Simulation summary

We ran phonons alone in PBEsol, at 300 K on GaHf2GeTe2 in P-4m2 and found that its mean free path of electrons at 300 K is 15.3 nm.
When MgPt intermetallic in P4/mmm is calculated with phonons alone in PBEsol, at 300 K, the mean free path of electrons at 300 K is 48.2 nm.
When Ti2AlSi3 (titanium aluminum silicide) in Amm2 is calculated with phonons alone in PBEsol, at 300 K, the mean free path of electrons at 300 K is 11.7 nm.
When In3Se4 (indium selenide) in R-3m is calculated with phonons alone in PBEsol, at 300 K, the mean free path of electrons at 300 K is 8.1 nm.
We ran phonons alone in PBEsol, at 300 K on ScPtZn intermetallic in Cmcm and found that its mean free path of electrons at 300 K is 9.8 nm.
When Li2AuSn2 intermetallic in I41/amd is calculated with phonons alone in PBEsol, at 300 K, the mean free path of electrons at 300 K is 11.1 nm.
When KCu8Se2 in Cmmm is calculated with phonons alone in PBEsol, at 300 K, the mean free path of electrons at 300 K is 11.7 nm.
When YNi2Be3 intermetallic in P6/mmm is calculated with phonons alone in PBEsol, at 300 K, the mean free path of electrons at 300 K is 7.1 nm.
We ran phonons alone in PBEsol, at 300 K on ZrOsP in P-62m and found that its mean free path of electrons at 300 K is 1.1 nm.
We ran phonons alone in PBEsol, at 300 K on KPt3Al2 intermetallic in P6/mmm and found that its mean free path of electrons at 300 K is 11.0 nm.
We ran phonons alone in PBEsol, at 300 K on CaMgPd in P-62m and found that its mean free path of electrons at 300 K is 21.9 nm.
We ran phonons alone in PBEsol, at 300 K on Cu3In2Al in P6/mmm and found that its mean free path of electrons at 300 K is 14.2 nm.
We ran phonons alone in r²SCAN, at 300 K on PdIn2 intermetallic in Fm-3m and found that its mean free path of electrons at 300 K is 15.9 nm.
We ran phonons alone in r²SCAN, at 300 K on Li2PdAu intermetallic in P4/mmm and found that its mean free path of electrons at 300 K is 27.9 nm.
We ran phonons alone in PBEsol, at 300 K on Ni5Be2H2 (nickel beryllium hydride) in I4/mmm and found that its mean free path of electrons at 300 K is 18.3 nm.
We ran phonons alone in r²SCAN, at 300 K on Zr5C3S in P63mc and found that its mean free path of electrons at 300 K is 8.3 nm.
When LiLaSb2 in P4/nmm is calculated with phonons alone in PBEsol, at 300 K, the mean free path of electrons at 300 K is 8.4 nm.
When BaAu5 in P6/mmm is calculated with phonons alone in r²SCAN, at 300 K, the mean free path of electrons at 300 K is 5.3 nm.
We ran phonons alone in PBEsol, at 300 K on CaSiH in R-3m and found that its mean free path of electrons at 300 K is 8.5 nm.
When Sr2Cu2Br (strontium copper bromide) in P-6m2 is calculated with phonons alone in PBEsol, at 300 K, the mean free path of electrons at 300 K is 12.1 nm.
When MgIr4GaAl2 intermetallic in P4/mmm is calculated with phonons alone in PBEsol, at 300 K, the mean free path of electrons at 300 K is 86.6 nm.
When Nb2MoAu2 intermetallic in I4/mmm is calculated with phonons alone in PBEsol, at 300 K, the mean free path of electrons at 300 K is 6.8 nm.
We ran phonons alone in PBEsol, at 300 K on Ti2CSe in P63/mmc and found that its mean free path of electrons at 300 K is 18.3 nm.
When cobalt digermanide in Fm-3m is calculated with phonons alone in PBEsol, at 300 K, the mean free path of electrons at 300 K is 5.9 nm.